Simulation summary

Calculations on Al₆N₂PAs₃ (P3m1) with r²SCAN yield a mass density of 3.428 g/cc, a mean nearest-neighbor separation of 2.173 Å, an a-axis length of 3.694 Å, a lattice constant c of 18.27 Å and an average Al-site bond length (first coordination sphere) of 2.277 Å.
Calculations on erbium oxide fluoride (P4/nmm) with GGA-PBEsol yield a mass density of 9.938 g/cc, a mean nearest-neighbor separation of 2.270 Å, an a-axis length of 3.354 Å, a lattice constant c of 6.010 Å and a mean bond length between the O site and its 13 nearest neighbours of 2.659 Å. Experimentally, ErOF (phase not stated) has a density of 8.65 g/cm³.
With r²SCAN, we obtain for Zr₄N₂SbS (P6̄m2) a mass density of 6.998 g/cc, a mean nearest-neighbor separation of 2.429 Å, an a-axis length of 3.447 Å, a lattice constant c of 12.61 Å and a mean bond length between the N site and its 6 nearest neighbours of 2.299 Å.
Calculations on Sr₂PtAuN (P4/mmm) with r²SCAN yield a mass density of 8.668 g/cc, a mean nearest-neighbor separation of 2.507 Å, an a-axis length of 5.381 Å, a lattice constant c of 3.846 Å and a mean bond length between the Pt site and its 2 nearest neighbours of 1.923 Å.
With r²SCAN, we obtain for MgPbHgSnTe₄ (P2/m) a mass density of 7.201 g/cc, a mean nearest-neighbor separation of 3.071 Å, an a-axis length of 7.678 Å, a b-axis lattice constant of 4.403 Å, a lattice constant c of 7.718 Å and a conventional unit cell angle β of 110.3 °.
Calculations on Lu2S2Te (Immm) with HSE yield a mass density of 6.292 g/cc, a mean nearest-neighbor separation of 2.744 Å, an a-axis length of 4.098 Å, a b-axis lattice constant of 5.273 Å, a lattice constant c of 13.23 Å and a mean bond length between the Lu site and its 6 nearest neighbours of 2.791 Å.
With r²SCAN, we obtain for ordered Sn₀.₅Si₀.₅PbO₄ (Cmmm) a mass density of 8.069 g/cc, a mean nearest-neighbor separation of 1.920 Å, an a-axis length of 6.677 Å, a b-axis lattice constant of 6.722 Å, a lattice constant c of 6.321 Å and a mean bond length between the Pb site and its 6 nearest neighbours of 2.150 Å.
With r²SCAN, we obtain for SnZr3CGe3 (P3m1) a mass density of 6.181 g/cc, a mean nearest-neighbor separation of 2.472 Å, an a-axis length of 3.292 Å, a lattice constant c of 17.81 Å and an average Zr-site bond length (first coordination sphere) of 2.776 Å.
Calculations on InGa₂Zn (R3̄m) with r²SCAN yield a mass density of 6.763 g/cc, a mean nearest-neighbor separation of 2.724 Å, an a-axis length of 3.353 Å, a lattice constant c of 24.18 Å and a mean bond length between the Zn site and its 12 nearest neighbours of 3.002 Å.
Calculations on TiRhAl₅ (P4/mmm) with r²SCAN yield a mass density of 4.244 g/cc, a mean nearest-neighbor separation of 2.576 Å, an a-axis length of 4.119 Å, a lattice constant c of 6.589 Å and a mean bond length between the Rh site and its 8 nearest neighbours of 2.484 Å.
With r²SCAN, we obtain for CsRbNaAlH6 (F-43m) (+0.5% biaxial strain in the (001) plane) a mass density of 3.010 g/cc, a mean nearest-neighbor separation of 2.094 Å, a minimum distance from Al to its nearest neighbors of 1.786 Å, a first-shell Al bond distance (max.) of 1.787 Å and a (001) out-of-plane strain of -0.428 %.
With r²SCAN, we obtain for Ga3AlP2Bi2 (Amm2) a mass density of 5.795 g/cc, a mean nearest-neighbor separation of 2.498 Å, an a-axis length of 4.158 Å, a b-axis lattice constant of 8.298 Å, a lattice constant c of 11.89 Å and a mean bond length between the Bi site and its 4 nearest neighbours of 2.676 Å.
With r2SCAN+D3(BJ), we obtain for ordered CaI₀.₅Cl₁.₅ (Cm) a mass density of 2.742 g/cc, a mean nearest-neighbor separation of 2.799 Å, an a-axis length of 25.20 Å, a b-axis lattice constant of 4.194 Å, a lattice constant c of 7.220 Å and a conventional unit cell angle β of 95.75 °.
Calculations on Zr₂TiNbGe₂ (P4̄m2) with r²SCAN yield a mass density of 7.064 g/cc, a mean nearest-neighbor separation of 2.750 Å, an average distance from Ti to its 8 nearest neighbors of 2.721 Å and an average distance from Nb to its 8 nearest neighbors of 2.721 Å.
Calculations on Cu₂HgTiSSe₃ (Cm) with r²SCAN yield a mass density of 5.938 g/cc, a mean nearest-neighbor separation of 2.369 Å, an a-axis length of 8.048 Å, a b-axis lattice constant of 8.048 Å, a lattice constant c of 6.840 Å and a conventional unit cell angle β of 125.5 °.
With r²SCAN, we obtain for AcLu3O4Se2 (Cm) a mass density of 9.012 g/cc, a mean nearest-neighbor separation of 2.366 Å, an a-axis length of 15.31 Å, a b-axis lattice constant of 3.866 Å, a lattice constant c of 6.734 Å and a conventional unit cell angle β of 115.8 °.
With r²SCAN, we obtain for HfTiBS (P3̄m1) a mass density of 7.654 g/cc, a mean nearest-neighbor separation of 2.371 Å, an a-axis length of 3.390 Å, a lattice constant c of 11.74 Å and a mean bond length between the B site and its 6 nearest neighbours of 2.309 Å.
With r²SCAN, we obtain for VCuGa₂ (P4/mmm) a mass density of 7.905 g/cc, a mean nearest-neighbor separation of 2.637 Å, an a-axis length of 3.843 Å, a lattice constant c of 3.612 Å and a mean bond length between the V site and its 12 nearest neighbours of 2.664 Å.
With r²SCAN, we obtain for LuOsSi₃ (I4mm) a mass density of 8.902 g/cc, a mean nearest-neighbor separation of 2.455 Å, an a-axis length of 4.113 Å, a lattice constant c of 9.911 Å and a mean bond length between the Lu site and its 17 nearest neighbours of 3.199 Å.
Calculations on KRhO₂ (R3̄m) with r²SCAN yield a mass density of 5.720 g/cc, a mean nearest-neighbor separation of 2.223 Å, an a-axis length of 3.200 Å, a lattice constant c of 17.09 Å and a mean bond length between the K site and its 6 nearest neighbours of 2.636 Å.
Calculations on BaGa2O4 (Fd-3m) with r²SCAN yield a mass density of 6.024 g/cc, a mean nearest-neighbor separation of 2.110 Å, an a-axis length of 9.092 Å and an average distance from Ba to its 4 nearest neighbors of 2.370 Å.
Calculations on Rb2HfBr4I2 (C2/m) with GGA-PBEsol yield a mass density of 4.682 g/cc, a mean nearest-neighbor separation of 2.869 Å, an a-axis length of 13.52 Å, a b-axis lattice constant of 7.594 Å, a lattice constant c of 7.711 Å and a conventional unit cell angle β of 124.2 °.
Calculations on ordered Sc₂Se₀.₅Te₂.₅ (R3̄m) with r2SCAN+rVV10 yield a mass density of 5.188 g/cc, a mean nearest-neighbor separation of 2.850 Å, an a-axis length of 4.060 Å, a lattice constant c of 60.33 Å and a mean bond length between the Sc site and its 6 nearest neighbours of 2.891 Å.
Calculations on Hf₂ZrCuN (P4/mmm) with r²SCAN yield a mass density of 10.47 g/cc, a mean nearest-neighbor separation of 2.361 Å, an a-axis length of 4.349 Å, a lattice constant c of 4.410 Å and a mean bond length between the Cu site and its 12 nearest neighbours of 3.089 Å.